## CuZr2Sb3 (No. 115)
PET-OMAD-S (machine-learned potential) results
elastic constant C44: 33.40 GPa
Poisson's ratio (Hill average): 0.304
longitudinal speed of sound in a polycrystal: 4.362 km/s
transverse speed of sound in a polycrystal: 2.317 km/s
elastic Debye temperature: 277.6 K

## Re3Ir (No. 221), lattice fixed to that of Mn3Ir
LDA results
elastic constant C44: 653.7 GPa
Poisson's ratio (Hill average): 0.311
longitudinal speed of sound in a polycrystal: 7.848 km/s
transverse speed of sound in a polycrystal: 4.108 km/s
elastic Debye temperature: 613.0 K

## InGeP (No. 156)
PET-OMat-S (machine-learned potential) results
elastic constant C44: 29.51 GPa
Poisson's ratio (Hill average): 0.251
Vickers hardness (empirical estimate): 5.074 GPa
longitudinal speed of sound in a polycrystal: 4.632 km/s
transverse speed of sound in a polycrystal: 2.672 km/s
elastic Debye temperature: 299.4 K

## BaGd2Se3 (No. 164)
PET-OMat-S (machine-learned potential) results
remark: not the ground state
elastic constant C44: 45.78 GPa
Poisson's ratio (Hill average): 0.265
longitudinal speed of sound in a polycrystal: 3.693 km/s
transverse speed of sound in a polycrystal: 2.089 km/s
elastic Debye temperature: 226.8 K

## Rh5Ni (No. 123)
PET-OMat-S (machine-learned potential) results
elastic constant C44: 163.6 GPa
Poisson's ratio (Hill average): 0.269
longitudinal speed of sound in a polycrystal: 5.882 km/s
transverse speed of sound in a polycrystal: 3.307 km/s
elastic Debye temperature: 459.8 K

## CdZrN2 (No. 156), lattice fixed to that of ZnZrN2
PBEsol results
elastic constant C44: -88.20 GPa

## YPt2Pb (P63/mmc)
PET-OMat-S (machine-learned potential) results
elastic constant C44: 35.83 GPa
Poisson's ratio (Hill average): 0.380
longitudinal speed of sound in a polycrystal: 3.311 km/s
transverse speed of sound in a polycrystal: 1.455 km/s
elastic Debye temperature: 175.8 K

## Ge6SSe4Te (No. 156)
PET-OMat-S (machine-learned potential) results
elastic constant C44: 26.13 GPa
Poisson's ratio (Hill average): 0.258
longitudinal speed of sound in a polycrystal: 3.373 km/s
transverse speed of sound in a polycrystal: 1.925 km/s
elastic Debye temperature: 220.2 K